Calculated properties

At the LDA on r2SCAN+rVV10 geometries level, a free-standing (110) slab of polar orthorhombic (Pca21) HfO2 with 3 cation layers (polar axis: c, adsorbates: none) (remark: not checked against measurements) shows a relative energy of the parent bulk polymorph, referenced to bulk monoclinic P21/c of 48.6 meV per cation.